Simulation summary

Within PBEsol, CsBrF6 (R-3m) (+3% uniaxial strain along [0001]) is found to have an energy relative to the unstrained cell of 0.644 meV/atom and a uniaxial stress, positive in tension of 0.371 GPa. Fe3NbTaCa (I4/mmm) (on the lattice of CaTaNbRu3) was studied in HSE06, where its calculated band gap equals 0.00 eV. Within r2SCAN, Zn2OS (I-42d) is found to have a mean electron mass of 0.18 electron masses. Within r²SCAN+D3(BJ), PtSnVSe6 (Cm) (spins alternating (010) planes) is found to have a net moment of 0.00 μB per atom. Sn2NbS2Se4 (P3m1) was studied in PBEsol+DMFT, where its calculated band gap equals 0.00 eV. Within r2SCAN, AgHg2GaTe4 (I-42m) is found to have a volume of 33.1 Å³ per atom. Ni4CoPd2 (Imm2) was studied in HSE12s, where its calculated band gap equals 0.00 eV. ZnCoTa2 (P4/mmm) was studied in PET-OMat-S (machine-learned potential), where its energy of formation equals -0.04 eV per atom.